Calculated properties

Q: What does rev-vdW-DF2 give for a single Sb-for-Co substitution 0.9 Å under the mixed Co–Si termination of CoSi(100) (off-site relaxation of Sb)?
A: The height of Sb relative to the top atomic plane of the clean surface is 1.31 Å, the off-site displacement of Sb is 2.18 Å, the shortest Sb–Si distance is 2.61 Å, the shortest Sb–Co distance is 2.73 Å, the Bader charge of the antimony atom is 0.12 e and the maximal displacement magnitude among host atoms is 0.22 Å.

Task: estimate the rev-vdW-DF2 result for a single Sb-for-Ni substitution 3.8 Å under the terminating Si plane of NiSi2(111) (remark: metastable, as a structure with a displaced host atom lies lower).
Answer: height of Sb relative to the top atomic plane of the clean surface -3.48 Å, off-site displacement of Sb 0.34 Å, shortest Sb–Si distance 2.66 Å, Bader charge of the antimony atom -0.07 e and maximal displacement magnitude among host atoms 0.76 Å

Task: estimate the rev-vdW-DF2 result for a single Sb-for-Zr substitution 4.3 Å under the terminating Si plane of ZrSi2(021) (axes c < a < b).
Answer: height of Sb relative to the top atomic plane of the clean surface -4.22 Å, off-site displacement of Sb 0.48 Å, shortest Sb–Si distance 2.65 Å, Bader charge of the antimony atom 0.22 e and maximal displacement magnitude among host atoms 0.33 Å

Task: estimate the rev-vdW-DF2 result for Sb in place of one Ir atom 4.6 Å below the stepped Ir(211) surface.
Answer: height of Sb relative to the top atomic plane of the clean surface -4.57 Å, off-site displacement of Sb 0.02 Å, shortest Sb–Ir distance 2.76 Å, Bader charge of the antimony atom 0.94 e and maximal displacement magnitude among host atoms 0.07 Å

Q: What does rev-vdW-DF2 give for a single substitutional Sb impurity in the surface plane of Rh(100)?
A: The height of Sb relative to the top atomic plane of the clean surface is 0.35 Å, the off-site displacement of Sb is 0.35 Å, the shortest Sb–Rh distance is 2.76 Å, the Bader charge of the antimony atom is 0.45 e and the maximal displacement magnitude among host atoms is 0.05 Å.

Q: What does rev-vdW-DF2 give for Sb substituting for one Al atom in the top layer of Al/Co-terminated CoAl(110)?
A: The height of Sb relative to the top atomic plane of the clean surface is 0.43 Å, the off-site displacement of Sb is 0.43 Å, the shortest Sb–Co distance is 2.53 Å, the shortest Sb–Al distance is 2.92 Å, the Bader charge of the antimony atom is -0.02 e and the maximal displacement magnitude among host atoms is 0.06 Å.

Task: estimate the rev-vdW-DF2 result for the Al-terminated θ-CuAl2(001) surface with one Al atom at 4.7 Å depth replaced by Sb.
Answer: height of Sb relative to the top atomic plane of the clean surface -4.64 Å, off-site displacement of Sb 0.13 Å, shortest Sb–Cu distance 2.67 Å, shortest Sb–Al distance 2.76 Å, Bader charge of the antimony atom -0.51 e and maximal displacement magnitude among host atoms 0.18 Å

Task: estimate the rev-vdW-DF2 result for a single Sb-for-Pt substitution 1.0 Å under the terminating Si plane of PtSi(011) (shortest axis b, longest axis c, antimony relaxes out of the lattice site).
Answer: height of Sb relative to the top atomic plane of the clean surface 0.61 Å, off-site displacement of Sb 1.80 Å, shortest Sb–Si distance 2.82 Å, shortest Sb–Pt distance 2.83 Å, Bader charge of the antimony atom 0.35 e and maximal displacement magnitude among host atoms 0.61 Å

Task: estimate the rev-vdW-DF2 result for the Sb_W defect 4.6 Å below the W(100) surface.
Answer: height of Sb relative to the top atomic plane of the clean surface -4.62 Å, off-site displacement of Sb 0.03 Å, shortest Sb–W distance 2.79 Å, Bader charge of the antimony atom -0.21 e and maximal displacement magnitude among host atoms 0.08 Å

Task: estimate the rev-vdW-DF2 result for Sb substituting for one Si atom at a depth of 2.5 Å in Si-terminated tetragonal MoSi2(112).
Answer: height of Sb relative to the top atomic plane of the clean surface -2.36 Å, off-site displacement of Sb 0.12 Å, shortest Sb–Mo distance 2.66 Å, shortest Sb–Si distance 2.70 Å, Bader charge of the antimony atom 0.04 e and maximal displacement magnitude among host atoms 0.60 Å

Q: What does rev-vdW-DF2 give for the Sb_Al defect 5.5 Å beneath the Al-terminated (110) surface of γ-TiAl (Miller indices refer to the four-atom cell)?
A: The height of Sb relative to the top atomic plane of the clean surface is -5.50 Å, the off-site displacement of Sb is 0.04 Å, the shortest Sb–Al distance is 2.85 Å, the shortest Sb–Ti distance is 2.87 Å, the Bader charge of the antimony atom is -1.56 e and the maximal displacement magnitude among host atoms is 0.13 Å.

Task: estimate the rev-vdW-DF2 result for Sb in place of one Ta atom 1.2 Å below the Si-terminated TaSi2(10-12) surface (Sb relaxes off the site).
Answer: height of Sb relative to the top atomic plane of the clean surface 0.26 Å, off-site displacement of Sb 1.72 Å, shortest Sb–Si distance 2.66 Å, shortest Sb–Ta distance 2.98 Å, Bader charge of the antimony atom 0.01 e and maximal displacement magnitude among host atoms 0.99 Å